## rutile TiO2 with 4 Mg for Ti and 8 Ta for Ti in 12 formula units, lowest arrangement found, stress-free, space group P42/mnm
r²SCAN+rVV10 results
remark: not checked against measurements
mean bond distance around Ta: 1.984 Å
shortest Ta bond length: 1.974 Å
effective coordination number of Ta: 6
maximum displacement d_max of Ta from its ideal site: 0.01 Å
mean bond distance around Mg: 2.082 Å
shortest Mg bond length: 2.062 Å

## rutile TiO2 with 1 Be for Ti and 2 Ta for Ti in 8 formula units, lowest arrangement found, stress-free, space group Cm
r²SCAN+rVV10 results
remark: not checked against measurements; the rutile cell is partly reconstructed
mean bond distance around Ta: 1.973 Å
shortest Ta bond length: 1.886 Å
effective coordination number of Ta: 5.7
maximum displacement d_max of Ta from its ideal site: 0.17 Å
mean bond distance around Ti: 1.942 Å
shortest Ti bond length: 1.808 Å

## (Zn, Ta) co-doped TiO2 in the α-PbO2 structure (1 Zn and 2 Ta on Ti sites per 8 f.u.), lowest in energy of the arrangements tried, cell shape and volume relaxed, space group C2
r²SCAN+rVV10 results
remark: not checked against measurements; the α-PbO2-type cell's phonons weren't tested
mean bond distance around Ta: 1.973 Å
effective coordination number of Ta: 5.7
mean bond distance around Ti: 1.938 Å
effective coordination number of Ti: 5.4
mean bond distance around Zn: 2.060 Å
effective coordination number of Zn: 5.5

## Ruddlesden-Popper Sr3Ti2O7 with 1 Sr replaced by K and 1 Ti replaced by Ta per 2 formula units, lowest arrangement found, stress-free, space group Amm2
r²SCAN+rVV10 results
remark: not checked against measurements
mean bond distance around Ta: 1.974 Å
shortest Ta bond length: 1.956 Å
effective coordination number of Ta: 6
maximum displacement d_max of Ta from its ideal site: 0.06 Å
maximum displacement d_max of O from its ideal site: 0.05 Å